Computed values

Compound, Space group, Case, Functional, Remark, Result
ordered Mg0.5Zn0.5H2O2, P2/m, -, MACE-MPA-0+D3(BJ) (machine-learned potential), -, lowest optical-branch frequency at the BZ center (negative for an imaginary mode) 83.34 cm-1
CaCl2-type VO2, Pnnm, -, MACE-MPA-0 (machine-learned potential), -, relative total energy (C2/m phase taken as zero) 0.03 meV atom⁻¹
L10 AuAg, P4/mmm, "+1% equibiaxial strain in (100), other strain components zero", PBE, -, average nearest-neighbor distance ⟨dNN⟩ 2.910 Å; shortest bond length from Ag to its first coordination sphere 2.910 Å; distance from silver to the furthest atom in its first coordination sphere 2.966 Å
ordered In0.5Ga0.5AlO3, R3, +2.4% isotropic strain within the (0001) plane, PBE0@PBE, -, calculated lowest direct band-gap energy E_dir 4.996 eV
ordered Ge0.125Si0.875, R3m, +0.8% isotropic strain within the (0001) plane, PET-OMat-S (machine-learned potential), -, atomic volume 21.0 Å³ per atom
HfZrO4, I41/a, "+2.4% uniaxial strain along [001], other dimensions held", PBEsol, -, effective mass of electrons 0.86 m_0
Ti2HfCN2, I4mm, -1.2% isotropic strain within the (001) plane, PBEsol, -, a 3.032 Å; lattice constant c 13.21 Å; crystallographic density Dx 8.592 g cm⁻³; average nearest-neighbor distance ⟨dNN⟩ 2.101 Å; shortest bond length from Hf to its first coordination sphere 2.145 Å; distance from hafnium to the furthest atom in its first coordination sphere 2.243 Å
ordered HfGe0.5Si0.5O4, P3m1, -, PBE, -, effective mass of electrons 0.60 m_0
PtNi3GeSi3, Pm, [100] axis strained uniaxially by -3%, PBEsol, -, a 5.107 Å; b lattice parameter 3.492 Å; lattice constant c 5.751 Å; crystallographic density Dx 8.551 g cm⁻³; average nearest-neighbor distance ⟨dNN⟩ 2.312 Å; shortest bond length from Ge to its first coordination sphere 2.357 Å
InB3N4, Amm2, -, rVV10, -, crystallographic density Dx 3.589 g cm⁻³; average nearest-neighbor distance ⟨dNN⟩ 1.547 Å; a 2.689 Å; b lattice parameter 13.43 Å; lattice constant c 10.41 Å; average nearest-neighbor distance at the 3-coordinate In site 1.903 Å
Pb7Bi4Se13, C2/m, -, r2SCAN+rVV10, -, hole effective mass (harmonic mean over directions) 0.676 m_0
Hf2TiMoC4, C2/m, -, r²SCAN, -, shortest bond length from Ti to its first coordination sphere 2.205 Å; distance from titanium to the furthest atom in its first coordination sphere 2.207 Å
B2 NiMn, -, -, r²SCAN, -, density of electronic states g(E) within roughly 0.2 eV on either side of the Fermi level 0.496 states/eV per atom; mean magnitude of the group velocity on the Fermi surface 4.802 10⁵ m/s; spin polarisation near the Fermi level -38.54 %; largest local spin magnetic moment μ_spin 3.834 μ_B
PdCo3Ge2Si2, Pm, -, PBE, -, mean first-shell distance at the Co site 2.544 Å
Ga3NSe3, P-62m, under 3 GPa, PBE+D3(BJ), -, volume strain εV -16.10 %
RhNiCuAl3 intermetallic, Cmcm, -, r2SCAN+rVV10, -, formation energy per atom -0.50 eV/atom
ordered In0.5Ga0.5Se, R3m, -, HSE06@PBE, -, calculated bandgap 0.95 eV
Nb4SiCN2, C2/m, -, PBE, -, a 10.33 Å; b lattice parameter 3.094 Å; lattice constant c 6.952 Å; crystallographic density Dx 6.693 g cm⁻³; average nearest-neighbor distance ⟨dNN⟩ 2.201 Å; lattice angle β of the conventional cell 100.9 deg
RuFe2Pt intermetallic, P4/mmm, [110] axis strained uniaxially by +0.8%, PBEsol, -, strain averaged over the two transverse directions -0.200 %
WGe2 (tungsten digermanide), I4/mmm, under 1.5 GPa, PBEsol, without LO-TO splitting, top zone-centre optical mode 272 cm-1
ordered Ba0.5Sr0.5ZrO3, Amm2, -, PBEsol, -, a 8.318 Å; b lattice parameter 5.884 Å; lattice constant c 5.898 Å; crystallographic density Dx 5.792 g cm⁻³; average nearest-neighbor distance ⟨dNN⟩ 2.212 Å
scandium indium phosphide ScInP2, P4/mmm, -, r²SCAN, -, a 3.807 Å; lattice constant c 5.530 Å; crystallographic density Dx 4.594 g cm⁻³; average nearest-neighbor distance ⟨dNN⟩ 2.692 Å
lithium manganese niobium oxide LiMnNbO4, P4322, -, LDA, not the ground state, calculated bandgap 0.66 eV
AuSbS2, P3m1, -, PBEsol, -, atomic volume 25.2 Å³ per atom